Calculated properties

Task: estimate the B3LYP-D4/C-PCM result for the third intermediate in the aqueous cleavage of the Ge-O bond of GeCl2(OH)-OGeH3 (a cluster model of GeO2) by water (3 further explicit waters, in pure water, associative path; at this point: adduct).
Answer: Ge(central)–O(leaving) bond length 1.947 angstrom

Q: What does B3LYP-D4/C-PCM give for the first intermediate in the aqueous cleavage of the Ge-O bond of Ge(OH)2F-OGe(OH)3 (a cluster model of GeO2) by acid hydrolysis with H3O⁺ (3 further explicit waters, etchant at 1 mol/L, associative path; at this point: adduct)?
A: The Ge(central)–O(leaving) bond length is 1.778 angstrom.

Q: What does B3LYP-D4/C-PCM give for the second intermediate in the aqueous cleavage of the Ge-O bond of Ge(OH)3-OH by HF with H3O⁺ (3 further explicit waters, etchant at 1 mol/L, its parts already together, associative path; at this point: adduct)?
A: The Ge(central)–O(leaving) bond length is 1.795 angstrom, the Ge–F bond distance (new bond) is 1.833 angstrom and the angle between the newly formed bond and the leaving-group bond is 94 °.

Task: estimate the B3LYP-D4/C-PCM result for the first intermediate in the aqueous cleavage of the Ge-O bond of GeCl(OH)2-OGeH3 (a cluster model of GeO2) by HF with H3O⁺ (3 further explicit waters, etchant at 1 mol/L, its parts already together, associative path; at this point: adduct).
Answer: Ge(central)–O(leaving) bond length 1.795 angstrom, Ge–F bond distance (new bond) 1.851 angstrom and angle between the newly formed bond and the leaving-group bond 91 °

Q: What does PBE0-D3(BJ) give for gaseous Ge(dmae)2 (dmae: 2-dimethylaminoethoxo)?
A: The r(Ge-O) between the central atom and the ligand is 1.871 angstrom, the r(Ge-N) between the central atom and the ligand is 2.396 angstrom, the IAO atomic charge at the Ge center is 0.66 e and the QTAIM charge on the central Ge is 1.25 e.

Q: What does B3LYP-D4/C-PCM give for TS1 for Ge–O bond cleavage in GeCl(OH)₂-OGeH₃ (GeO₂ cluster model) by aqueous OH⁻ (3 further explicit waters, etchant at 1 mol/L, associative path; at this point: Ge-O forms and 2 H transfers)?
A: The Ge(central)–O(leaving) bond length is 1.789 angstrom, the imaginary-mode frequency νi (magnitude) is 874 1/cm, the forming Ge–O bond distance is 2.083 angstrom and the forming bond–leaving group bond angle is 86 °.

Task: estimate the B3LYP-D4/C-PCM result for the first intermediate in the aqueous cleavage of the Ge-O bond of Ge(OH)3-OSi(OH)3 (a cluster model of SiGe's oxide) by H3PO4 (3 further explicit waters, etchant at 1 mol/L, associative path; at this point: adduct).
Answer: Ge(central)–O(leaving) bond length 1.789 angstrom

Q: What does B3LYP-D4/C-PCM give for the first intermediate in the aqueous cleavage of the Ge-O bond of Ge(OH)2F-OGe(OH)3 (a cluster model of GeO2) by F⁻ (3 further explicit waters, etchant at 1 mol/L, associative path; at this point: adduct)?
A: The Ge(central)–O(leaving) bond length is 1.788 angstrom.

Q: What does B3LYP-D4/C-PCM give for the third intermediate in the aqueous cleavage of the Ge-O bond of GeCl2(OH)-OGeH3 (a cluster model of GeO2) by F⁻ (3 further explicit waters, etchant at 1 mol/L, associative path; at this point: adduct)?
A: The Ge(central)–O(leaving) bond length is 2.017 angstrom, the Ge–F bond distance (new bond) is 1.831 angstrom and the angle between the newly formed bond and the leaving-group bond is 88 °.

Task: estimate the B3LYP-D4/C-PCM result for TS1 for Ge–O bond cleavage in Ge(OH)₂F-OGe(OH)₃ (GeO₂ cluster model) by aqueous HF₂⁻ (3 further explicit waters, etchant at 1 mol/L, associative path; at this point: Ge-F forms and H transfer).
Answer: Ge(central)–O(leaving) bond length 1.766 angstrom, imaginary-mode frequency νi (magnitude) 154 1/cm, forming Ge–F bond distance 2.479 angstrom and forming bond–leaving group bond angle 82 °

Q: What does ωB97X-D3(BJ) give for gaseous Ge(OH)3⁻ (singlet, anion of: trihydroxogermanium)?
A: The centre-to-ligand Ge–O distance is 1.888 angstrom and the O–Ge–O interatomic angle is 94 °.

Task: estimate the B3LYP-D4/C-PCM result for the first transition state in the aqueous cleavage of the Ge-O bond of Ge(OH)3-OGe(OH)3 (a cluster model of GeO2) by acid hydrolysis with H3O⁺ (3 further explicit waters, etchant at 1 mol/L, associative path; at this point: Ge-O forms).
Answer: Ge(central)–O(leaving) bond length 1.774 angstrom, imaginary-mode frequency νi (magnitude) 78 1/cm, forming Ge–O bond distance 2.749 angstrom and forming bond–leaving group bond angle 176 °

Task: estimate the B3LYP-D4/C-PCM result for the third transition state in the aqueous cleavage of the Ge-O bond of GeCl(OH)2-OGeH3 (a cluster model of GeO2) by H2O2 (keeping its O-O bond) (3 further explicit waters, etchant at 1 mol/L, associative path; at this point: Ge-O breaks).
Answer: Ge(central)–O(leaving) bond length 2.545 angstrom and imaginary-mode frequency νi (magnitude) 66 1/cm

Task: estimate the B3LYP-D4/C-PCM result for the first intermediate in the aqueous cleavage of the Ge-O bond of GeF3-OGe(OH)3 (a cluster model of GeO2) by H2O2 (keeping its O-O bond) (3 further explicit waters, etchant at 1 mol/L, associative path; at this point: adduct).
Answer: Ge(central)–O(leaving) bond length 1.755 angstrom

Q: What does B3LYP-D4/C-PCM give for the fourth transition state in the aqueous cleavage of the Ge-O bond of GeCl2(OH)-OGeH3 (a cluster model of GeO2) by F⁻ (3 further explicit waters, etchant at 1 mol/L, associative path; at this point: Ge-O breaks)?
A: The Ge(central)–O(leaving) bond length is 2.786 angstrom and the imaginary-mode frequency νi (magnitude) is 62 1/cm.

Task: estimate the B3LYP-D4/C-PCM result for the second transition state in the aqueous cleavage of the Ge-O bond of Ge(OH)3-OSiH3 (a cluster model of SiGe's oxide) by H2SO4 (3 further explicit waters, etchant at 1 mol/L, its parts already together, associative path; at this point: H transfer).
Answer: Ge(central)–O(leaving) bond length 1.933 angstrom and imaginary-mode frequency νi (magnitude) 519 1/cm